monoclinic HfO₂, zirconium replacing hafnium neighboring indium replacing hafnium; HSE06 (remark: the host may rearrange around In_Hf(+1)); pairing energy (positive means attraction) for (In_Hf–Zr_Hf)[+] formed from In_Hf[+] + Zr_Hf[0]: -0.03 eV